Simulation summary

CrZr6Cl12 in R-3 by HSE → calculated minimum direct energy gap 1.88 eV
ZrNb2O7 in C2/c by HSE → calculated minimum direct energy gap 4.50 eV, calculated energy gap including spin-orbit interaction 4.38 eV
GaMoO<sub>3</sub> (gallium molybdenum oxide) in R-3 by r2SCAN+U → calculated minimum direct energy gap 3.60 eV
BaNiC<sub>2</sub> (barium nickel carbide) in P4/nmm by HSE → calculated minimum direct energy gap 0.88 eV
PbSnS<sub>2</sub> (lead tin sulfide) in Cm by HSE → calculated minimum direct energy gap 1.36 eV
HgMoSe<sub>2</sub> (mercury molybdenum selenide) in P-6m2 by HSE → calculated minimum direct energy gap 0.68 eV, calculated energy gap including spin-orbit interaction 0.63 eV
Hf2V2WO12 in Pbcn by HSE → calculated minimum direct energy gap 4.73 eV
Na<sub>2</sub>LiGe<sub>3</sub>S<sub>6</sub> in P-1 by HSE → calculated minimum direct energy gap 2.97 eV, ρ<sub>calc</sub> 2.66 g/cm^3
Ca<sub>2</sub>NF in Pmmn by HSE → calculated minimum direct energy gap 3.11 eV, ρ<sub>calc</sub> 3.01 g/cm^3, energy relative to competing phases 13 meV atom⁻¹
CaSiO<sub>3</sub> in Cmcm by HSE → calculated minimum direct energy gap 6.47 eV
Ca<sub>3</sub>Mg<sub>5</sub>F<sub>16</sub> (calcium magnesium fluoride) in C2/c by HSE → calculated minimum direct energy gap 8.83 eV
MgSiO<sub>3</sub> in P-1 by PBE0 → calculated minimum direct energy gap 7.17 eV, ρ<sub>calc</sub> 3.02 g/cm^3, energy relative to competing phases 28 meV atom⁻¹ [expt.: MgSiO3 (enstatite, Pbca): band gap = 8.8 eV (300 K, normal-incidence specular reflectance); MgSiO3 (orthoenstatite, Pbca): density = 3.209 g/cm³]
Li<sub>2</sub>Cu<sub>2</sub>SiTe<sub>3</sub>Se in Pnma by r²SCAN → calculated minimum direct energy gap 1.21 eV
ThZnAsN in P4/nmm by HSE → calculated minimum direct energy gap 0.99 eV, calculated energy gap including spin-orbit interaction 0.82 eV
SrLaBiZnO<sub>6</sub> in P2<sub>1</sub> by HSE → calculated minimum direct energy gap 2.41 eV, calculated energy gap including spin-orbit interaction 2.42 eV
Tl4Sr3O5 in P21/m by HSE → calculated minimum direct energy gap 2.74 eV, calculated energy gap including spin-orbit interaction 2.60 eV, ρ<sub>calc</sub> 7.41 g/cm^3, energy relative to competing phases 29 meV atom⁻¹
Li<sub>7</sub>VAs<sub>4</sub> (lithium vanadium arsenide) in C2/c by HSE → calculated minimum direct energy gap 1.83 eV
MgNi<sub>2</sub>O<sub>3</sub> (magnesium nickel oxide) in Immm by r2SCAN+U → calculated minimum direct energy gap 3.81 eV
Be<sub>4</sub>TeSe<sub>3</sub> in Pmn2<sub>1</sub> by HSE → calculated minimum direct energy gap 3.70 eV
Mg<sub>9</sub>Zn<sub>3</sub>GeSe<sub>13</sub> in R3 by HSE → calculated minimum direct energy gap 2.36 eV
zircon-type ScAsO<sub>4</sub> by HSE → calculated minimum direct energy gap 5.99 eV, calculated energy gap including spin-orbit interaction 5.99 eV
benitoite-type BaSi<sub>4</sub>O<sub>9</sub> by HSE → calculated minimum direct energy gap 6.40 eV, calculated energy gap including spin-orbit interaction 6.19 eV
KGaF<sub>4</sub> (potassium gallium fluoride) in Pnma by r²SCAN → calculated minimum direct energy gap 6.53 eV
AlBPN in R3m by r2SCAN+rVV10 → calculated minimum direct energy gap 1.99 eV
lithium niobate-type ZnGeO<sub>3</sub> by HSE → calculated minimum direct energy gap 3.71 eV, ρ<sub>calc</sub> 6.53 g/cm^3
Zn2SnGeAs4 in I-4 by HSE → calculated minimum direct energy gap 0.88 eV, calculated energy gap including spin-orbit interaction 0.76 eV
Al2H4BC2P2O8(PO4) in P-1 by HSE → calculated minimum direct energy gap 5.54 eV, ρ<sub>calc</sub> 2.17 g/cm^3, energy relative to competing phases 36 meV atom⁻¹
BaTa<sub>2</sub>O<sub>6</sub> (barium tantalum oxide) in P-31m by HSE → calculated minimum direct energy gap 6.13 eV, calculated energy gap including spin-orbit interaction 5.92 eV [expt.: BaTa2O6 (orthorhombic): band gap = 4.1 eV; BaTa2O6 (tetragonal, P4/mbm): band gap = 3.8 eV]
LaBiOSe2 in P4/nmm by HSE → calculated minimum direct energy gap 1.03 eV, calculated energy gap including spin-orbit interaction 0.44 eV
Na2ScSbSe4 in R-3m by HSE → calculated minimum direct energy gap 1.84 eV
SiC in Pnma by HSE → calculated minimum direct energy gap 3.35 eV, ρ<sub>calc</sub> 3.19 g/cm^3 [expt.: SiC (3C, F-43m): smallest direct gap = 6.0 eV (298 K); SiC (4H, P63mc): density = 3.16 g/cm³]
Mg<sub>3</sub>WO<sub>6</sub> (magnesium tungsten oxide) in R-3 by r2SCANh → calculated minimum direct energy gap 4.74 eV, ρ<sub>calc</sub> 5.42 g/cm^3, energy relative to competing phases 34 meV atom⁻¹